{"formula": "Li3HF2", "sg": "Immm, no. 71", "xc": "r2SCAN meta-GGA", "calculated Eg [eV]": 6.71}